Calculated properties

Formula  Case  Method  Remark  non-dissociative adsorption energy (negative if bound) [eV]
non-crystalline SiO2 with 4.1 surface OH groups per square nanometer  bis(N,N'-diisopropylacetamidinato)cobalt adsorbed, 1.45 nm² of surface per supercell  r2SCAN+rVV10  not checked against measurements; one patch of a glass that a learned potential made; the slab has a lower form  -1.51